Simulation summary

| crystal | space group | case | functional | remark | result |
|---|---|---|---|---|---|
| AuZn2AlTe4 | I-42m | - | optPBE-vdW | - | formation energy -0.38 eV per atom |
| IrO2 | P42/mnm | +1.12% shear strain between [100] and [001] | r²SCAN | - | lowest optical phonon at the zone centre (negative if imaginary) 179.2 cm⁻¹ |
| Ca2AgSn | Fm-3m | - | HSE | - | formation energy -0.53 eV per atom |
| L12 PdCu3 | Pm-3m | pressure: 1.5 GPa | HSE | without LO-TO splitting | highest zone-center phonon 233 cm⁻¹ |
| MgHfRuRh | F-43m | - | PET-MAD-S 1.6 (machine-learned potential) | - | formation energy -0.69 eV per atom |
| Sr4O3 | P-43m | using the Ba4O3 cell parameters | AM05 | - | theoretical smallest direct gap 0.546 eV |
| YPt2NiB | P4/mmm | - | HSE | - | volume 14.9 Å³ per atom |
| Mg3ZnO2S2 | C2 | - | DSH | - | theoretical smallest direct gap 4.501 eV |